First-principles data

| Compound | Case | Method | Remark | Result |
|---|---|---|---|---|
| α-quartz SiO2(0001) with 9.7 F per nm² | etch step (*O)2SiF2 + COF2(g) → (*O)SiF3 + *OCOF (COF2 breaking the Si-O back bond), 1.44 nm² cell | transition-state theory on r²SCAN+rVV10 | this method missed its lab check on barriers | log₁₀[r(1 Torr, 25 °C)/s⁻¹] for reaction from the gas phase (r per free site) -31.9; log₁₀[r(1 Torr, 250 °C)/s⁻¹] for reaction from the gas phase (r per free site) -18.1; log₁₀[r(1 Torr, 600 °C)/s⁻¹] for reaction from the gas phase (r per free site) -10.6; log10 of the rate constant in s⁻¹ for reaction from the adsorbed state at 25 °C -25.5; log10 of the rate constant in s⁻¹ for reaction from the adsorbed state at 250 °C -10.1; log10 of the rate constant in s⁻¹ for reaction from the adsorbed state at 600 °C -1.9 |
| clean Si(001)-2x1 | reaction SiH3CH3(g) → SiH2CH3* + H* (dissociative adsorption) at facing atoms of two dimer rows (bare Si and bare Si), 2.36 nm² cell | transition-state theory on RPBE//r²SCAN+rVV10 | r2SCAN+rVV10 missed its lab check on barriers; a lower path may exist; a state with two lone dangling bonds may have a lower, spin-polarized form | log10 of the gas-surface reaction rate in s⁻¹ per free site at a reactant gas pressure of 1 Torr and 400 °C -0.8; log10 of the gas-surface reaction rate in s⁻¹ per free site at a reactant gas pressure of 1 Torr and 600 °C -0.2; log10 of the gas-surface reaction rate in s⁻¹ per free site at a reactant gas pressure of 1 Torr and 800 °C 0.2; log10 of the gas-surface reaction rate in s⁻¹ per free site at a reactant gas pressure of 1 Torr and 1000 °C 0.5 |
| H-terminated Si(001)-(2×1) | reaction GeH3SiH3(g) + H* → GeH3* + SiH4(g) (exchange with a surface group; the molecule's Ge atom gives one of its own H atoms to the leaving group, and takes the surface's) at a surface Ge atom next to Ge, 2.36 nm² cell | transition-state theory on HSE06-D3(BJ)//r²SCAN+rVV10 with a ωB97M-V cluster correction | not checked against measurements | log10 of the pseudo-first-order rate constant (s⁻¹) for reaction of a free site with the gas at 1 Torr and 400 °C -6.9; log10 of the pseudo-first-order rate constant (s⁻¹) for reaction of a free site with the gas at 1 Torr and 600 °C -4.6; log10 of the pseudo-first-order rate constant (s⁻¹) for reaction of a free site with the gas at 1 Torr and 800 °C -3.1; log10 of the pseudo-first-order rate constant (s⁻¹) for reaction of a free site with the gas at 1 Torr and 1000 °C -2.1; log10 of the rate constant (s⁻¹) for reaction from the adsorbed state at 400 °C 0.8; log10 of the rate constant (s⁻¹) for reaction from the adsorbed state at 600 °C 3.8 |
| NH2/NH-terminated β-Si3N4(0001) (6.0 NH2 nm⁻², 6.0 NH nm⁻²) | reaction N-WF5* + NH3 → N-WF4(NH2)* + HF (co-reactant's ligand exchange; following N-H* + WF6 → N-WF5* + HF; the grafted W is bonded to one N of the surface; one surface proton has also moved), 1.50 nm² cell | transition-state theory on RPBE//r²SCAN+rVV10 | r2SCAN+rVV10 missed its lab check on barriers; the products lie above the transition state | log10 of the gas-surface reaction rate in s⁻¹ per free site at a reactant gas pressure of 1 Torr and 100 °C -13.6; log10 of the gas-surface reaction rate in s⁻¹ per free site at a reactant gas pressure of 1 Torr and 200 °C -10.5; log10 of the gas-surface reaction rate in s⁻¹ per free site at a reactant gas pressure of 1 Torr and 300 °C -8.6; log10 of the gas-surface reaction rate in s⁻¹ per free site at a reactant gas pressure of 1 Torr and 400 °C -7.2 |
| 4H-SiC(000-1), with one F on each top C atom | etch step F2(g) → F (near the surface, with no covalent bond to it) + F (on its neighbour Si), with the surface's C-Si parted (the first reaction of F2 near the C-Si back bond of (*Si)3CF), 0.98 nm² cell | transition-state theory on HSE06-D3(BJ)//r²SCAN+rVV10 | r2SCAN+rVV10 missed its lab check on barriers; another bond may react more easily; on the hexagonally stacked one of this polytype's two terraces | log10 of the rate of passing over the activation barrier in s⁻¹ per available site, gas reactant at 1 Torr, 25 °C -28.4; log10 of the rate of passing over the activation barrier in s⁻¹ per available site, gas reactant at 1 Torr, 250 °C -15.1; log10 of the rate of passing over the activation barrier in s⁻¹ per available site, gas reactant at 1 Torr, 600 °C -7.9 |
| 2×1-reconstructed Ge(001), otherwise H-terminated | reaction SiH3CH3(g) → SiH2CH3* + H* (dissociative adsorption) at the two atoms of one dimer (bare Ge and bare Ge), 2.56 nm² cell | transition-state theory on rev-vdW-DF2//r²SCAN+rVV10 | r2SCAN+rVV10 missed its lab check on barriers | log10 of the gas-surface reaction rate in s⁻¹ per free site at a reactant gas pressure of 1 Torr and 300 °C -1.3; log10 of the gas-surface reaction rate in s⁻¹ per free site at a reactant gas pressure of 1 Torr and 400 °C -0.8; log10 of the gas-surface reaction rate in s⁻¹ per free site at a reactant gas pressure of 1 Torr and 500 °C -0.4; log10 of the rate constant in s⁻¹ from the adsorbed state at 300 °C 6.0; log10 of the rate constant in s⁻¹ from the adsorbed state at 400 °C 7.0; log10 of the rate constant in s⁻¹ from the adsorbed state at 500 °C 7.7 |
| WO3(001) (monoclinic phase, bare surface) | etch step HCl(g) → Cl (on 1 W) + H (on 1 O) (HCl splitting its H-Cl bond, starting over W and O), 1.08 nm² cell | transition-state theory on ωB97M-V//r²SCAN+rVV10 | not checked against measurements | log10 of the rate of passing over the activation barrier in s⁻¹ per available site, gas reactant at 1 Torr, 600 °C 4.2; log10 of the rate constant (s⁻¹) from the adsorbed state at 25 °C 10.6; log10 of the rate constant (s⁻¹) from the adsorbed state at 250 °C 11.3; log10 of the rate constant (s⁻¹) from the adsorbed state at 600 °C 11.7 |